Relaxed structures from a DFT study of these cases:
- interstitial C in AuAl (P21/m)
- C at a vacancy of Au near Au on Al's site in AuAl (P21/m)
- interstitial C next to a vacancy of Al in AuAl (P21/m)
- off-center C on Au's site in AuAl (P21/m)
- the rearranged defect that replaces one Au with C in AuAl (P21/m)

They can include metastable forms and reference structures, such as a clean host or a free molecule. Learned potentials proposed many of the starting structures, and made any amorphous part.

A periodic cell (Al120Au120C), relaxed in r2SCAN:
241
Lattice="-5.8495 10.2845 -12.6805 5.8495 10.2845 12.6805 12.8921 10.2845 -6.3193" pbc="T T T"
Al 7.487 21.419 -17.819
Au 1.774 16.24 -15.801
Au 5.731 17.988 -15.802
Au 8.094 19.712 -15.774
Al 3.336 17.982 -14.69
Al 6.352 16.239 -13.789
Al 6.362 19.712 -13.767
Au 2.457 16.237 -12.781
Au 8.772 16.229 -12.767
Au 8.772 23.195 -12.767
Au 8.769 19.712 -12.743
Au -1.475 14.501 -12.58
Au 4.858 14.503 -12.554
Au 4.842 17.98 -12.565
Al 0.954 14.492 -11.558
Al 7.264 14.511 -11.524
Al 7.263 17.955 -11.536
Al 7.263 21.469 -11.536
Al -2.441 9.427 -10.596
Al -2.435 12.833 -10.634
Al 3.894 12.825 -10.621
Al 3.945 16.257 -10.645
Al 10.254 16.257 -10.611
Al 3.957 19.712 -10.633
Al 10.266 19.712 -10.616
Al 10.254 23.167 -10.611
Al 10.184 26.627 -10.616
Au -0.817 14.545 -9.56
Au -0.844 11.141 -9.49
Au 1.535 12.853 -9.46
Au 5.498 14.548 -9.519
Au 7.877 16.244 -9.484
Au 1.573 16.253 -9.531
Au 5.52 17.978 -9.527
Au 7.877 19.712 -9.515
Au 5.52 21.446 -9.527
Au 7.877 23.18 -9.484
Au 5.464 11.177 -9.418
Au 7.854 12.834 -9.426
Al -3.222 7.697 -8.356
Al -3.222 11.158 -8.356
Al 9.467 14.544 -8.359
Al 3.15 14.562 -8.371
Al 3.142 17.985 -8.411
Al 9.447 17.993 -8.391
Al 9.447 21.431 -8.391
Al 9.467 24.88 -8.359
Al 3.089 11.152 -8.31
Al 9.481 11.175 -8.26
Al -0.222 12.891 -7.453
Al -0.17 16.236 -7.525
Al 6.109 16.27 -7.474
Al 6.138 19.712 -7.497
Al 6.109 23.153 -7.474
Al -0.225 9.427 -7.438
Al 6.12 12.885 -7.417
Al 5.977 9.427 -7.287
Au 2.223 16.295 -6.476
Au 8.534 16.283 -6.477
Au 2.201 19.712 -6.503
Au 8.544 19.712 -6.459
Au 8.534 23.141 -6.477
Au 2.188 9.427 -6.387
Au 2.185 12.9 -6.414
Au 8.518 12.887 -6.376
Au 8.518 26.537 -6.376
Au 8.503 9.427 -6.267
Au -1.736 7.693 -6.219
Au -1.736 11.162 -6.219
Au 10.931 14.539 -6.199
Au -1.721 14.609 -6.197
Au 4.601 14.587 -6.183
Au 4.612 18.016 -6.24
Au 10.941 17.999 -6.249
Au 4.612 21.408 -6.24
Au 10.941 21.425 -6.249
Au 10.931 24.884 -6.199
Au 4.56 7.637 -6.148
Au 4.56 11.218 -6.148
Au 10.916 11.16 -6.116
Au 10.916 28.264 -6.116
Al 0.673 7.673 -5.192
Al 0.673 11.182 -5.192
Al 13.336 14.531 -5.197
Al 0.688 14.633 -5.183
Al 7.008 14.633 -5.157
Al 0.695 18.017 -5.226
Al 7.026 18.004 -5.214
Al 13.357 17.961 -5.245
Al 7.026 21.42 -5.214
Al 13.357 21.463 -5.245
Al 7.008 24.79 -5.157
Al 13.336 24.893 -5.197
Al 6.985 7.657 -5.128
Al 6.985 11.198 -5.128
Al 13.336 28.289 -5.139
Al 3.696 9.427 -4.261
Al 3.649 16.337 -4.295
Al 9.975 16.284 -4.32
Al 3.633 19.712 -4.318
Al 10.04 19.712 -4.309
Al 9.975 23.14 -4.32
Al 3.667 5.943 -4.242
Al 10.009 9.427 -4.208
Al 3.667 12.912 -4.242
Al 10.007 12.889 -4.222
Al 10.007 26.535 -4.222
Au 13.997 19.712 -3.328
Au -1.081 4.221 -3.195
Au -1.061 7.698 -3.18
Au 1.299 9.427 -3.189
Au -1.061 11.157 -3.18
Au -1.081 14.634 -3.195
Au 5.251 14.642 -3.153
Au 11.584 14.621 -3.152
Au 13.978 16.244 -3.178
Au 5.26 18.036 -3.2
Au 11.615 17.955 -3.247
Au -1.146 18.085 -3.234
Au 7.671 19.712 -3.159
Au 5.26 21.388 -3.2
Au 11.615 21.469 -3.247
Au 13.978 23.18 -3.178
Au 11.584 24.803 -3.152
Au 1.288 5.953 -3.144
Au 5.244 7.686 -3.128
Au 7.606 9.427 -3.114
Au 5.244 11.169 -3.128
Au 11.581 11.152 -3.122
Au 1.288 12.902 -3.144
Au 7.623 12.9 -3.121
Au 13.949 12.879 -3.117
Au 7.643 16.347 -3.126
Au 1.272 16.368 -3.149
Au 1.281 19.712 -3.14
Au 7.643 23.077 -3.126
Au 13.949 26.545 -3.117
Al 2.864 4.214 -2.041
Al 2.845 7.699 -2.046
Al 2.845 11.156 -2.046
Al 9.185 11.157 -2.009
Al 2.864 14.641 -2.041
Al 9.22 14.624 -2.017
Al 2.911 18.038 -2.029
Al 9.295 18.037 -2.023
Al 2.911 21.386 -2.029
Al 9.295 21.387 -2.023
Al 9.22 24.8 -2.017
Al 12.177 19.712 -1.298
Al -0.464 5.949 -1.151
Al -0.424 9.427 -1.162
Al -0.464 12.906 -1.151
Al -0.473 2.511 -1.147
Al 5.89 5.926 -1.125
Al 5.89 9.427 -1.117
Al 5.89 12.929 -1.125
Al 12.201 12.9 -1.108
Al -0.473 16.344 -1.147
Al 5.89 16.37 -1.123
Al 12.233 16.379 -1.11
Al 5.912 19.712 -1.128
Al 12.233 23.045 -1.11
Al 5.89 23.054 -1.123
Au 14.717 19.712 -0.61
Au 1.953 2.524 -0.124
Au 1.97 5.952 -0.137
Au 1.995 9.427 -0.127
Au 8.301 9.427 -0.078
Au 1.97 12.903 -0.137
Au 8.306 12.902 -0.1
Au 1.953 16.331 -0.124
Au 14.627 16.308 -0.128
Au 8.325 16.367 -0.121
Au 1.935 19.712 -0.099
Au 8.316 19.712 -0.08
Au 8.325 23.057 -0.121
Au 14.627 23.116 -0.128
Au 4.377 7.677 0.062
Au 4.377 11.178 0.062
Au 10.692 11.16 0.116
Au 4.374 14.638 0.1
Au 10.708 14.636 0.126
Au 4.366 18.039 0.155
Au 10.768 18.083 0.192
Au 10.768 21.34 0.192
Au 4.366 21.385 0.155
Al 6.793 7.686 1.112
Al 6.793 11.169 1.112
Al 6.804 14.647 1.123
Al 13.114 14.629 1.157
Al 6.781 18.025 1.181
Al 6.781 21.399 1.181
Al 13.141 18.012 1.258
Al 13.141 21.412 1.258
C 14.091 19.712 1.511
Al 16.018 19.712 1.881
Al 3.465 5.961 1.988
Al 3.54 9.427 1.977
Al 3.465 12.894 1.988
Al 9.795 12.882 2.035
Al 3.414 16.306 2.046
Al 9.744 16.314 2.06
Al 9.77 19.712 2.146
Al 16.033 23.081 2.064
Au 5.068 7.681 3.107
Au 5.068 11.174 3.107
Au 7.422 12.886 3.149
Au 5.033 14.595 3.121
Au 7.415 9.427 3.162
Au 11.348 14.591 3.162
Au 7.385 16.287 3.22
Au 5.006 17.998 3.19
Au 7.38 19.712 3.243
Au 13.703 16.306 3.254
Au 11.314 17.962 3.263
Au 13.635 19.712 3.686
Al 2.715 7.628 4.18
Al 2.715 11.226 4.18
Al 2.691 4.286 4.292
Al 8.991 11.155 4.269
Al 2.691 14.569 4.292
Al 8.999 14.578 4.31
Al 8.938 17.987 4.371
Al 15.331 17.965 4.42
Al 5.629 9.427 5.166
Al 5.68 12.903 5.155
Al 5.627 16.248 5.227
Al 11.969 16.254 5.264
Au 8.072 12.844 6.204
Au 8.034 16.239 6.266
Au 4.166 7.666 6.386
Au 4.166 11.189 6.386
Au 4.128 14.531 6.484
Au 10.45 14.552 6.497
Al 6.544 11.123 7.455
Al 6.537 14.507 7.497
Al 9.498 12.802 8.385
Au 4.703 11.054 9.446
Au 7.121 12.771 9.531
Au 11.1 14.497 9.527
Al 5.35 9.427 11.579

A periodic cell (Al119Au120C), relaxed in r2SCAN:
240
Lattice="-5.8495 10.2845 -12.6805 5.8495 10.2845 12.6805 12.8921 10.2845 -6.3193" pbc="T T T"
Au 1.774 16.253 -15.788
Au 5.723 17.97 -15.818
Au 8.053 19.713 -15.824
Al 3.34 17.967 -14.666
Al 6.358 16.26 -13.796
Al 6.37 19.699 -13.78
Au 2.441 16.243 -12.765
Au 8.764 16.276 -12.795
Au 8.762 19.725 -12.727
Au 8.762 23.14 -12.727
Au -1.496 14.532 -12.525
Au 4.852 14.54 -12.534
Au 4.844 17.981 -12.544
Al 0.931 14.508 -11.53
Al 7.28 14.536 -11.517
Al 7.263 17.968 -11.526
Al 7.23 21.432 -11.517
Al -2.525 9.507 -10.671
Al -2.525 12.789 -10.671
Al 3.9 12.828 -10.629
Al 3.938 16.236 -10.623
Al 10.232 16.269 -10.63
Al 3.955 19.714 -10.631
Al 10.272 19.711 -10.594
Al 10.272 23.154 -10.594
Al 10.231 26.596 -10.63
Au -0.877 11.148 -9.501
Au 5.521 11.148 -9.522
Au 1.546 12.825 -9.468
Au -0.857 14.484 -9.543
Au 5.531 14.507 -9.516
Au 1.548 16.223 -9.499
Au 7.881 16.245 -9.473
Au 5.513 17.973 -9.523
Au 7.878 19.702 -9.495
Au 5.517 21.433 -9.503
Au 7.878 23.163 -9.495
Au 7.944 12.779 -9.427
Al -3.213 7.774 -8.373
Al -3.29 11.148 -8.382
Al 3.153 14.53 -8.367
Al 9.5 14.537 -8.369
Al 3.134 17.963 -8.417
Al 9.449 17.983 -8.368
Al 9.443 21.433 -8.373
Al 9.449 24.882 -8.368
Al 3.166 11.148 -8.341
Al 9.534 11.148 -8.195
Al -0.215 9.437 -7.456
Al -0.215 12.859 -7.456
Al -0.216 16.229 -7.513
Al 6.11 16.248 -7.48
Al 6.125 19.702 -7.478
Al 6.125 23.163 -7.478
Al 6.087 9.445 -7.447
Al 6.087 12.851 -7.447
Au 2.192 16.283 -6.478
Au 8.518 16.264 -6.464
Au 2.231 19.656 -6.501
Au 8.461 9.34 -6.39
Au 2.193 9.446 -6.419
Au 2.193 12.85 -6.419
Au 8.461 12.956 -6.391
Au 8.532 19.715 -6.446
Au 8.532 23.15 -6.446
Au -1.737 7.723 -6.213
Au 4.575 7.716 -6.185
Au -1.741 11.148 -6.24
Au 4.602 11.148 -6.159
Au -1.737 14.573 -6.213
Au 4.575 14.58 -6.185
Au 10.917 14.557 -6.176
Au 4.612 17.98 -6.244
Au 10.92 17.962 -6.21
Au 4.604 21.432 -6.244
Au 10.931 21.433 -6.232
Au 10.92 24.903 -6.21
Au 10.917 28.308 -6.176
Au 10.726 11.148 -5.67
Al 0.686 7.7 -5.19
Al 0.662 11.148 -5.178
Al 7.037 11.148 -5.172
Al 13.325 14.425 -5.206
Al 0.686 14.596 -5.19
Al 0.669 17.98 -5.237
Al 7.019 17.988 -5.21
Al 13.34 17.972 -5.184
Al 7.014 21.432 -5.204
Al 13.339 21.433 -5.211
Al 7.019 24.878 -5.21
Al 13.34 24.893 -5.184
Al 13.325 28.44 -5.206
Al 6.961 7.648 -5.13
Al 6.961 14.648 -5.13
Al 3.642 5.985 -4.289
Al 3.667 9.412 -4.25
Al 3.667 12.885 -4.25
Al 3.642 16.311 -4.289
Al 9.971 16.295 -4.276
Al 3.691 19.707 -4.326
Al 10.014 19.706 -4.302
Al 10.014 23.159 -4.302
Al 9.971 26.57 -4.276
Al 9.937 9.348 -4.163
Al 9.936 12.949 -4.163
Au -1.062 4.273 -3.208
Au -1.068 7.675 -3.177
Au -1.063 11.148 -3.152
Au 5.244 11.148 -3.159
Au -1.068 14.621 -3.177
Au 13.96 16.24 -3.157
Au -1.062 18.023 -3.208
Au 5.26 18.01 -3.196
Au 11.597 17.992 -3.18
Au 1.318 19.667 -3.222
Au 7.636 19.718 -3.161
Au 13.966 19.723 -3.167
Au 5.25 21.433 -3.194
Au 11.593 21.432 -3.205
Au 7.636 23.147 -3.161
Au 13.966 23.142 -3.167
Au 11.597 24.873 -3.18
Au 13.96 26.625 -3.157
Au 1.301 5.973 -3.135
Au 5.225 7.675 -3.127
Au 1.289 9.416 -3.14
Au 7.578 9.395 -3.102
Au 1.289 12.88 -3.14
Au 7.578 12.901 -3.102
Au 13.903 12.867 -3.143
Au 5.225 14.621 -3.127
Au 11.573 14.61 -3.137
Au 1.301 16.323 -3.135
Au 7.624 16.327 -3.108
Au 11.528 11.148 -2.981
Al 2.841 21.433 -2.105
Al 9.237 21.433 -2.057
Al 2.901 4.263 -2.002
Al 2.852 7.686 -2.014
Al 2.854 11.148 -2.034
Al 9.088 11.148 -1.961
Al 2.852 14.61 -2.014
Al 9.19 14.614 -1.985
Al 2.901 18.033 -2.002
Al 9.24 18.03 -2.02
Al 9.24 24.835 -2.02
Al -0.457 2.541 -1.167
Al 12.206 19.724 -1.154
Al 12.206 23.141 -1.154
Al 5.864 5.944 -1.104
Al -0.455 5.956 -1.12
Al -0.455 9.395 -1.127
Al 5.858 9.409 -1.101
Al -0.455 12.901 -1.127
Al 5.858 12.888 -1.101
Al 12.22 12.882 -1.1
Al -0.455 16.34 -1.12
Al 12.207 16.321 -1.116
Al 5.864 16.352 -1.104
Al 5.874 19.725 -1.144
Al 5.874 23.14 -1.144
Au 1.918 2.483 -0.177
Au 14.624 19.699 -0.17
Au 1.918 19.813 -0.177
Au 14.625 23.166 -0.17
Au 1.946 5.951 -0.084
Au 1.963 9.413 -0.101
Au 1.963 12.883 -0.101
Au 1.946 16.345 -0.084
Au 8.291 16.337 -0.084
Au 14.614 16.304 -0.114
Au 8.292 19.759 -0.125
Au 8.292 23.106 -0.125
Au 8.27 9.393 -0.049
Au 8.27 12.903 -0.049
Au 4.35 7.679 0.124
Au 4.35 11.148 0.095
Au 10.667 11.148 0.111
Au 4.35 14.617 0.124
Au 10.693 14.6 0.136
Au 10.701 18.041 0.147
Au 4.344 21.433 0.08
Au 10.718 21.433 0.122
Au 4.354 18.048 0.155
Al 6.763 11.148 1.126
Al 6.733 21.433 1.148
Al 13.149 21.433 1.127
Al 6.761 7.653 1.155
Al 6.761 14.643 1.155
Al 13.112 14.612 1.154
Al 13.13 18.044 1.164
Al 6.78 18.072 1.15
Al 3.462 9.425 2.031
Al 3.462 12.871 2.031
Al 9.804 12.867 2.049
Al 16.067 19.679 1.973
Al 16.067 23.186 1.973
Al 3.439 5.954 2.052
Al 3.439 16.342 2.052
Al 9.787 16.344 2.057
Al 9.749 19.753 2.052
Au 5.028 7.688 3.149
Au 5.048 11.148 3.132
Au 5.028 14.608 3.149
Au 4.993 18.097 3.138
Au 7.413 9.422 3.152
Au 7.413 12.874 3.152
Au 11.362 14.607 3.158
Au 13.73 16.335 3.208
Au 7.398 16.358 3.182
Au 11.381 18.074 3.165
Au 7.396 19.755 3.212
Au 13.794 19.802 3.254
Al 2.637 7.689 4.242
Al 2.659 11.148 4.249
Al 2.637 14.607 4.242
Al 2.636 4.238 4.308
Al 8.98 11.148 4.287
Al 8.984 14.617 4.264
Al 15.35 18.044 4.311
Al 9.002 18.051 4.314
C 17.305 21.432 4.935
Al 5.661 9.395 5.156
Al 5.661 12.901 5.156
Al 11.959 16.333 5.2
Al 5.633 16.351 5.167
Au 8.08 12.925 6.18
Au 8.041 16.297 6.203
Au 14.367 16.317 6.217
Au 4.142 11.148 6.334
Au 4.127 7.69 6.394
Au 4.127 14.606 6.394
Au 10.462 14.601 6.436
Al 6.654 11.148 7.343
Al 6.519 14.6 7.443
Al 9.541 12.873 8.355
Au 4.853 11.148 9.076
Au 7.167 12.913 9.459
Au 11.109 14.57 9.485
Al 5.392 9.47 11.514

A periodic cell (Al119Au120C), relaxed in r2SCAN:
240
Lattice="-5.8495 10.2845 -12.6805 5.8495 10.2845 12.6805 12.8921 10.2845 -6.3193" pbc="T T T"
Au 1.778 16.292 -15.802
Au 5.735 17.958 -15.833
Au 8.049 19.712 -15.467
Al 3.364 17.993 -14.68
Al 6.387 16.306 -13.803
Al 6.242 19.712 -13.718
Au 2.433 16.27 -12.761
Au 8.771 16.289 -12.751
Au 8.771 23.135 -12.751
Au 8.746 19.712 -12.707
Au -1.477 14.521 -12.537
Au 4.872 14.603 -12.542
Au 4.817 17.95 -12.507
Al -5.346 11.032 -11.631
Al 0.94 14.542 -11.516
Al 7.274 14.548 -11.511
Al 7.235 17.981 -11.492
Al 7.235 21.443 -11.492
Al 10.215 26.557 -10.658
Al -2.421 12.793 -10.639
Al 3.92 12.825 -10.637
Al 3.91 16.26 -10.589
Al 10.25 16.273 -10.578
Al 3.909 19.712 -10.609
Al 10.217 19.712 -10.607
Al 10.25 23.151 -10.578
Au -0.896 10.992 -9.628
Au 5.511 11.109 -9.536
Au 1.524 12.797 -9.502
Au 7.886 12.792 -9.462
Au -0.832 14.542 -9.529
Au 5.506 14.53 -9.515
Au 1.541 16.263 -9.474
Au 7.863 16.28 -9.473
Au 5.479 17.995 -9.476
Au 5.479 21.429 -9.476
Au 7.863 23.144 -9.473
Au 7.846 19.712 -9.448
Al -3.159 7.72 -8.37
Al -3.159 11.135 -8.37
Al 3.147 11.11 -8.388
Al 3.123 14.524 -8.383
Al 9.44 14.546 -8.376
Al 3.095 18.008 -8.351
Al 9.442 18.004 -8.354
Al 9.442 21.42 -8.354
Al 9.44 24.878 -8.376
Al -0.252 9.427 -7.473
Al 6.15 9.427 -7.477
Al -0.23 12.802 -7.527
Al 6.099 12.814 -7.472
Al -0.221 16.247 -7.468
Al 6.118 16.249 -7.468
Al 6.118 23.175 -7.468
Al 6.116 19.712 -7.437
Au 2.194 12.82 -6.487
Au 8.511 12.833 -6.47
Au 2.207 16.244 -6.456
Au 2.175 9.427 -6.449
Au 8.542 9.427 -6.422
Au 8.539 16.27 -6.447
Au 2.218 19.712 -6.387
Au 8.53 19.712 -6.404
Au 8.539 23.154 -6.447
Au -1.732 7.69 -6.192
Au 4.599 7.749 -6.208
Au 4.599 11.106 -6.208
Au -1.732 11.165 -6.192
Au -1.72 14.526 -6.227
Au 4.598 14.545 -6.222
Au 10.948 14.503 -6.247
Au 4.607 17.971 -6.228
Au 10.934 18.006 -6.218
Au 10.934 21.418 -6.218
Au 4.607 21.453 -6.228
Au 10.948 24.921 -6.247
Au 10.886 11.211 -6.058
Au 10.886 28.213 -6.058
Al 0.68 7.714 -5.189
Al 7.013 7.727 -5.18
Al 0.68 11.141 -5.189
Al 7.013 11.128 -5.18
Al 0.684 14.523 -5.209
Al 7.023 14.528 -5.223
Al 13.343 14.521 -5.2
Al 0.692 17.963 -5.24
Al 7.014 17.987 -5.188
Al 13.354 17.954 -5.194
Al 7.014 21.437 -5.188
Al 13.354 21.47 -5.194
Al 7.023 24.896 -5.223
Al 13.343 24.903 -5.2
Al 3.642 6.026 -4.311
Al 3.666 9.427 -4.272
Al 3.642 12.829 -4.311
Al 9.966 12.878 -4.271
Al 3.69 16.283 -4.291
Al 10.047 16.252 -4.324
Al 3.775 19.712 -4.282
Al 10.035 19.712 -4.268
Al 10.047 23.172 -4.324
Al 9.966 26.546 -4.271
Al 10.019 9.427 -4.237
Au -1.045 17.903 -3.276
Au -1.072 4.249 -3.169
Au -1.075 7.737 -3.171
Au 5.253 7.705 -3.164
Au -1.075 11.118 -3.171
Au 5.253 11.15 -3.164
Au 11.585 11.182 -3.152
Au 13.965 12.826 -3.157
Au 5.265 14.53 -3.228
Au -1.072 14.606 -3.169
Au 11.6 14.555 -3.177
Au 1.335 16.258 -3.191
Au 7.67 16.25 -3.214
Au 5.293 17.968 -3.161
Au 11.606 17.971 -3.18
Au 1.416 19.712 -3.239
Au 13.961 19.712 -3.171
Au 5.293 21.456 -3.161
Au 11.606 21.453 -3.18
Au 7.67 23.173 -3.214
Au 11.6 24.869 -3.177
Au 13.965 26.598 -3.157
Au 1.29 5.995 -3.142
Au 1.307 9.427 -3.14
Au 7.634 9.427 -3.12
Au 7.628 12.847 -3.122
Au 1.29 12.859 -3.142
Au 13.966 16.246 -3.139
Au 7.648 19.712 -3.133
Au 13.966 23.178 -3.139
Al 2.919 4.289 -2.053
Al 2.919 14.566 -2.053
Al 9.23 17.971 -2.06
Al 9.23 21.453 -2.06
Al 2.877 7.705 -2.024
Al 2.877 11.15 -2.024
Al 9.214 11.147 -1.999
Al 9.244 14.559 -2.03
Al 2.856 18.03 -2.018
Al 2.856 21.394 -2.018
Al 9.244 24.865 -2.03
Al -0.419 2.435 -1.151
Al 5.984 16.155 -1.207
Al -0.419 16.42 -1.151
Au -0.439 19.712 -1.16
Al 5.984 23.268 -1.207
Al -0.46 5.979 -1.138
Al 5.865 5.976 -1.11
Al -0.424 9.427 -1.12
Al 5.872 9.427 -1.124
Al 12.236 12.834 -1.123
Al -0.46 12.876 -1.138
Al 5.865 12.879 -1.11
Al 12.205 16.262 -1.121
Al 5.829 19.712 -1.116
Al 12.239 19.712 -1.148
Al 12.205 23.162 -1.121
Au 8.281 19.712 -0.15
Au 1.968 2.542 -0.138
Au 1.97 5.949 -0.123
Au 1.969 9.427 -0.082
Au 8.281 9.427 -0.076
Au 1.97 12.906 -0.123
Au 8.282 12.869 -0.081
Au 1.968 16.313 -0.138
Au 8.353 16.258 -0.128
Au 14.632 16.276 -0.131
Au 14.636 19.712 -0.083
Au 14.632 23.148 -0.131
Au 8.353 23.166 -0.128
Au 4.433 17.84 -0.002
Au 4.433 21.584 -0.002
Au 4.358 7.713 0.121
Au 4.358 11.142 0.121
Au 10.721 14.536 0.138
Au 4.373 14.619 0.143
Au 10.708 18.017 0.101
Au 10.708 21.407 0.101
Au 10.666 11.189 0.173
Al 0.503 18.108 1.05
Al 6.808 17.976 1.102
Al 13.123 17.994 1.138
Al 6.808 21.448 1.102
Al 13.123 21.43 1.138
Al 6.765 7.694 1.15
Al 6.765 11.161 1.15
Al 6.789 14.598 1.164
Al 13.124 14.591 1.169
C 1.513 19.712 1.396
Al 3.424 19.712 1.501
Al 3.436 5.974 2.034
Al 3.436 12.881 2.034
Al 3.429 16.346 2.042
Al 9.77 16.314 2.044
Al 9.748 19.712 2.018
Al 16.064 23.152 2.023
Al 3.463 9.427 2.058
Al 9.76 12.88 2.092
Al 16.172 19.712 2.065
Au 11.361 18.03 3.145
Au 4.954 18.147 3.052
Au 5.02 7.68 3.159
Au 7.376 9.427 3.178
Au 5.02 11.175 3.159
Au 7.391 12.877 3.207
Au 5.017 14.598 3.151
Au 11.355 14.61 3.166
Au 7.374 16.342 3.178
Au 13.735 16.347 3.218
Au 7.397 19.712 3.172
Au 13.786 19.712 3.197
Al 2.656 4.244 4.29
Al 2.636 7.71 4.274
Al 2.636 11.145 4.274
Al 8.944 11.131 4.33
Al 2.656 14.611 4.29
Al 8.973 14.615 4.297
Al 8.997 18.029 4.293
Al 15.413 18.028 4.347
Al 15.413 21.396 4.347
Al 5.667 9.427 5.184
Al 5.629 12.893 5.212
Al 5.619 16.337 5.154
Al 11.948 16.325 5.209
Au 8.056 12.895 6.225
Au 8.044 16.319 6.194
Au 14.361 16.306 6.21
Au 4.132 7.73 6.407
Au 4.132 11.125 6.407
Au 4.13 14.613 6.453
Au 10.448 14.595 6.458
Al 6.541 11.176 7.44
Al 6.534 14.617 7.472
Al 9.54 12.856 8.389
Au 4.805 11.236 9.404
Au 7.184 12.882 9.49
Au 11.115 14.609 9.453
